First-principles data

ordered Ge₀.₆₂₅Si₀.₃₇₅ (space group R3m) by DFT-LDA → length of lattice vector a 3.917 Å, length of lattice vector c 76.68 Å, density ρ 4.375 g/cm³, average nearest-neighbor distance 2.386 Å, minimum first-shell coordination distance d_min of Si 2.349 Å, longest center-to-vertex distance in the Si coordination polyhedron 2.392 Å
Sr2TiNbO6 (space group P4/mmm), +3% biaxial strain in the (001) plane by MACE-MPA-0 (machine-learned potential) → cell volume per atom 13.5 A^3/atom
ZrSn3S8, sheet by DFT (PBE) → directionally averaged hole effective mass (harmonic mean) 0.378 m_0
PbSiGe₂ (space group P2) by DFT-LDA → formation enthalpy 0.31 eV/atom